| Compound | Symmetry | Functional | Remark | Highest zone-center phonon frequency [cm⁻¹] |
|---|---|---|---|---|
| Ti<sub>3</sub>Ga<sub>2</sub>N (titanium gallium nitride) | P4<sub>1</sub>32 | DFT (PBEsol) | without LO-TO splitting | 563 |
| LaAuInGa2 | Imm2 | PET-OMat-S (machine-learned potential) | without LO-TO splitting | 211 |